First-principles data

At the hybrid DFT (HSE06) level, Ga at the Sn position neighboring Zn at the Sn position in rutile O₂Sn [P4₂/mnm, tetragonal] (charge -2, spin 1/2, about Cs symmetry, nucleus: Sn with 6 O at 1.99 to 2.14 Å, 2.14 Å from the atom with the most spin) (remark: the isotropic part lacks core polarization) shows an isotropic ¹¹⁹Sn hyperfine coupling constant A_iso of 167 MHz and an axial component b of the tin-119 hyperfine tensor (A∥ = A_iso + 2b) of 7.94 MHz.